AgInS2 in R-3m, temperature: 300 by PET-MAD, anharmonic (SCPH), on a structure that the potential relaxed and DFT didn't -> minimum static SCPH frequency in the supercell at room temperature with a machine-learning interatomic potential 24 1/cm, static-limit frequency of the lowest-lying mode that doubles the unit cell, from SCPH at room temperature with a machine-learned force field 24 1/cm, static frequency of the lowest Γ-point optical phonon, if polar, at room temperature from SCPH with a machine-learned potential 59 1/cm, anharmonicity score σ^A with quantum zero-point fluctuations at room temperature from SCPH using an MLIP 0.35, F_vib(300 K, SCPH, MLIP) -37.2 meV/atom, minimum T with no imaginary phonon modes (SCPH + MLIP) 0.0 K